Computed values

r²SCAN+rVV10 predicts that SiH(NMe2)3 adsorbed on a free monolayer of MoS2 (intact molecule, surface coverage 0.72 nm^-2) has a minimum non-bonding separation of adsorbate H from surface S of 2.78 Å.